DFT results

Calculations on RuO4 adsorbed on a full inhibitor layer of 1,2,4-triazole (bound by triazole → C2H2N3* + ½ H2; 5.4 per nm²) on bare Cu(111) (1.48 nm² cell, gas at 10 Pa) with transition-state theory on optB88-vdW//r2SCAN+rVV10 (remark: not checked against measurements; it binds more strongly between the inhibitors; with estimated vibrations) yield a log10 θ_mol,eq (fractional, non-reactive) at 250 °C of -7.1.

Calculations on bis(ethylcyclopentadienyl)ruthenium adsorbed on a full inhibitor layer of butanoic acid (bound by nPrCOOH + OH* → C4H7O2* + H2O; 0.7 per nm²) on methylated amorphous SiO2 (a model of SiOCH), with 2.8 Si-CH3 and 1.4 OH per nm² (1.45 nm² cell, gas at 10 Pa) with transition-state theory on HSE06-D3(BJ)//r2SCAN+rVV10 (remark: not checked against measurements; one patch of a glass that a learned potential made; the slab may have a lower form; with estimated vibrations) yield a log10 θ_mol,eq (fractional, non-reactive) at 250 °C of -7.7.

Calculations on pinacolborane adsorbed on bare TiN(100) (1.16 nm² cell, gas at 10 Pa) with transition-state theory on optB88-vdW//r2SCAN+rVV10 (remark: not checked against measurements) yield a log10 θ_mol,eq (fractional, non-reactive) at 250 °C of -0.1.

Calculations on Si2Cl6 adsorbed on clean W(110) (in-plane cell area 1.13 nm², pressure of the gas 10 Pa) with transition-state theory on r2SCAN+rVV10 (remark: a lower, reacted state exists) yield a log10 θ_mol,eq (fractional, non-reactive) at 250 °C of -5.5.

Calculations on tris(acetylacetonato)ruthenium adsorbed on a-Si3N4 surface bearing 4.3 NH2 groups and 4.3 NH groups per nm² (in-plane cell area 2.33 nm², pressure of the gas 10 Pa) with transition-state theory on r2SCAN+rVV10 (remark: not checked against measurements; one patch of a glass that a learned potential made; the slab has a lower form) yield a log10 θ_mol,eq (fractional, non-reactive) at 250 °C of -5.9.

With transition-state theory on r2SCAN+rVV10, we obtain for benzoic acid adsorbed on clean Ru(0001) (in-plane cell area 1.01 nm², pressure of the gas 10 Pa) a log10 θ_mol,eq (fractional, non-reactive) at 250 °C of 0.0.

With transition-state theory on HSE06-D3(BJ)//r2SCAN+rVV10, we obtain for trimethylgallium adsorbed on a-HfO2 with a surface OH coverage of 6.7 per nm² (in-plane cell area 1.19 nm², pressure of the gas 10 Pa) (remark: not checked against measurements; one patch of a glass that a learned potential made) a log10 θ_mol,eq (fractional, non-reactive) at 250 °C of -2.8.

Calculations on bis(ethylcyclopentadienyl)ruthenium adsorbed on a full inhibitor layer of butanethiol (bound by BuSH + OH* → C4H9S* + H2O; 3.1 per nm²), less one molecule per cell, on a-Ta2O5 with a surface OH coverage of 4.7 per nm² (in-plane cell area 1.27 nm², pressure of the gas 10 Pa) with transition-state theory on HSE06-D3(BJ)//r2SCAN+rVV10 (remark: not checked against measurements; one patch of a glass that a learned potential made; the slab has a lower form; with estimated vibrations) yield a log10 θ_mol,eq (fractional, non-reactive) at 250 °C of -0.3.

With transition-state theory on r2SCAN+rVV10, we obtain for MoO2Cl2 adsorbed on a full inhibitor layer of chlorotrimethylsilane (bound by SiMe3Cl + H* → SiC3H9* + HCl; 2.7 per nm²) on a-Al2O3 with a surface OH coverage of 7.2 per nm² (in-plane cell area 1.11 nm², pressure of the gas 10 Pa) (remark: not checked against measurements; one patch of a glass that a learned potential made; the slab has a lower form; with estimated vibrations) a log10 θ_mol,eq (fractional, non-reactive) at 400 °C of -9.5.

With transition-state theory on optB88-vdW//r2SCAN+rVV10, we obtain for MoO2Cl2 adsorbed on a full inhibitor layer of trimethoxy(propyl)silane (bound by Si(nPr)(OMe)3 → SiC5H13O2* + CH2O* + ½ H2; 2.0 per nm²) on clean Mo(110) (in-plane cell area 1.54 nm², pressure of the gas 10 Pa) (remark: not checked against measurements; it binds more strongly between the inhibitors; the adsorbed precursor is ionized, so this holds only at about one per cell; with estimated vibrations) a log10 θ_mol,eq (fractional, non-reactive) at 400 °C of -4.5.